{"formula": "NH4CH2O2N", "sg": "Ibam", "xc": "r2SCAN+rVV10 shifted to the HSE06 gap", "direct absorption edge (α = 1 μm⁻¹) [eV]": 7.47, "calculated excess of the optical onset over the energy gap [eV]": 0.53, "direct absorption edge (α = 10 μm⁻¹) [eV]": 7.71, "direct-transition absorption coefficient α(589 nm) [per μm]": 0.00, "maximum theoretical PV efficiency for a 0.5-micrometer-thick absorber (direct absorption only) [%]": 0.0}
{"formula": "pyrochlore Cu₂Hg₂SF₆", "xc": "r²SCAN", "Cu-site Vzz [×10²¹ V/m²]": -1.55, "EFG asymmetry (Cu)": 0.00, "unsigned quadrupole coupling constant (QCC) of Cu [MHz]": 8.24, "position of the highest-frequency peak in the copper NQR spectrum [MHz]": 4.12, "S-site Vzz [×10²¹ V/m²]": 0.00, "F-site Vzz [×10²¹ V/m²]": 8.81}
{"formula": "Y₂ScAg₆", "sg": "#12", "xc": "r²SCAN", "remark": "elastically unstable", "density ρ [g/cm^3]": 7.77}
{"formula": "Cs2Cu2USe4", "sg": "C2/m", "xc": "r2SCAN+rVV10", "cesium 5p occupation number per atom": 6.0, "cesium 5p band centre (filled states only, valence band top at zero) [eV]": -9.50, "copper 3d occupation number per atom": 9.8, "copper 3d band centre (filled states only, valence band top at zero) [eV]": -2.25, "uranium 6d occupation number per atom": 2.4, "uranium 5f occupation number per atom": 3.0}
{"formula": "KLi₂ScCl₆", "sg": "#146", "xc": "r²SCAN", "K-site Vzz [×10²¹ V/m²]": 0.91, "EFG asymmetry (K)": 0.00, "unsigned quadrupole coupling constant (QCC) of K [MHz]": 1.33, "position of the highest-frequency peak in the potassium NQR spectrum [MHz]": 0.667, "Sc-site Vzz [×10²¹ V/m²]": -0.048, "EFG asymmetry (Sc)": 0.00}
{"formula": "La2YSb3", "sg": "Immm", "xc": "r2SCAN+rVV10", "stiffness coefficient c11 [GPa]": 105, "stiffness coefficient c12 [GPa]": 16.8, "stiffness coefficient c13 [GPa]": 58.1, "stiffness coefficient c22 [GPa]": 144, "stiffness coefficient c23 [GPa]": 17.0, "stiffness coefficient c33 [GPa]": 104}
{"formula": "Zr₄AgN₂", "sg": "#63", "xc": "r²SCAN", "formation energy [eV per atom]": -1.16}
{"formula": "Rb8Ru3O8", "sg": "C2/m", "xc": "r2SCAN+rVV10", "rubidium 4p occupation number per atom": 6.0, "centre of gravity of the occupied Rb 4p states with respect to the Fermi energy [eV]": -12.16, "ruthenium 4d occupation number per atom": 6.4, "centre of gravity of the occupied Ru 4d states with respect to the Fermi energy [eV]": -3.31, "oxygen 2p occupation number per atom": 4.9, "centre of gravity of the occupied O 2p states with respect to the Fermi energy [eV]": -4.63}